First-principles data

sodium tantalum niobium oxide (Na<sub>2</sub>TaNbO<sub>6</sub>) [P4/mmm, #123], biaxially strained by -4.5% in the (001) plane by DFT-PBEsol => cell parameter a 3.767 Å, lattice parameter c 8.016 Å, theoretical density 6.071 g/cm3, average distance from each atom to its closest neighbor 2.062 Å, shortest center-to-vertex distance in the Na coordination polyhedron 2.663 Å, maximum first-shell bond length around sodium 2.762 Å
tantalum molybdenum nitride (Ta<sub>3</sub>Mo<sub>3</sub>N<sub>4</sub>) [P4mm, #99], under uniaxial strain of +1% in the [110] direction by DFT-PBE => cell parameter a 3.057 Å, lattice parameter c 12.62 Å, theoretical density 12.49 g/cm3, average distance from each atom to its closest neighbor 2.173 Å, shortest center-to-vertex distance in the N coordination polyhedron 2.130 Å, maximum first-shell bond length around nitrogen 2.269 Å
Pt4Pd3NiSi8 [Pm], +3% biaxial strain in the (001) plane by DFT-r2SCAN => cell parameter a 6.175 Å, lattice constant b 3.624 Å, lattice parameter c 10.80 Å, theoretical density 9.504 g/cm3, average distance from each atom to its closest neighbor 2.413 Å, shortest center-to-vertex distance in the Ni coordination polyhedron 2.361 Å
bcc niobium metal, under an applied pressure of 2 GPa by DFT-PBEsol => cell parameter a 3.255 Å, theoretical density 8.950 g/cm3, average distance from each atom to its closest neighbor 2.819 Å, shortest center-to-vertex distance in the Nb coordination polyhedron 2.819 Å, maximum first-shell bond length around niobium 2.819 Å, volume change -1.072 %; vs measured: Nb (Im-3m) at ambient pressure: density = 8.6 g/cm³ (wire); Nb (bcc, Im-3m) at ambient pressure: a = 3.301 Å (298 K)
ordered In<sub>0.5</sub>Ga<sub>0.5</sub>S, 2D sheet by DFT-PBE => cell parameter a 3.769 Å, average distance from each atom to its closest neighbor 2.463 Å, height difference Δz between the highest and lowest atoms 4.947 Å, shortest center-to-vertex distance in the S coordination polyhedron 2.413 Å, maximum first-shell bond length around sulfur 2.513 Å
copper indium aluminum sulfide (CuInAl<sub>4</sub>S<sub>8</sub>) [R3m, #160], biaxially strained by -1% in the (11-20) plane by DFT-PBE => cell parameter a 7.134 Å, lattice parameter c 17.61 Å, theoretical density 3.455 g/cm3, average distance from each atom to its closest neighbor 2.333 Å, shortest center-to-vertex distance in the Al coordination polyhedron 2.301 Å, maximum first-shell bond length around aluminum 2.562 Å
GaAlNBi [Pmm2, #25] by DFT-r2SCAN => cell parameter a 3.221 Å, lattice constant b 4.003 Å, lattice parameter c 6.063 Å, theoretical density 6.790 g/cm3, average distance from each atom to its closest neighbor 2.162 Å
iridium platinum nickel silicide (IrPt<sub>2</sub>Ni<sub>5</sub>Si<sub>8</sub>) [Pm, #6], biaxially strained by -2.4% in the (001) plane by DFT-PBEsol => cell parameter a 7.606 Å, lattice constant b 3.329 Å, lattice parameter c 7.932 Å, theoretical density 9.131 g/cm3, average distance from each atom to its closest neighbor 2.282 Å, shortest center-to-vertex distance in the Ni coordination polyhedron 2.227 Å
W2TeO9 [Cmmm], -3.6% uniaxial strain along [100] by DFT-PBE => cell parameter a 7.166 Å, lattice constant b 12.89 Å, lattice parameter c 3.830 Å, theoretical density 6.001 g/cm3, average distance from each atom to its closest neighbor 1.898 Å, shortest center-to-vertex distance in the Te coordination polyhedron 1.915 Å
Cd2STe [R-3m] by DFT-PBE => cell parameter a 4.089 Å, lattice parameter c 20.50 Å, theoretical density 6.455 g/cm3, average distance from each atom to its closest neighbor 2.863 Å
gadolinium iridium germanide (Gd<sub>4</sub>Ir<sub>3</sub>Ge<sub>8</sub>) [Pmm2, #25] by PBE+U => cell parameter a 4.277 Å, lattice constant b 4.294 Å, lattice parameter c 16.76 Å
Sc4Mn7Al [P-3m1] by DFT-r2SCAN => cell parameter a 4.858 Å, lattice parameter c 8.267 Å, theoretical density 5.811 g/cm3, average distance from each atom to its closest neighbor 2.552 Å, shortest center-to-vertex distance in the Mn coordination polyhedron 2.362 Å, maximum first-shell bond length around manganese 3.023 Å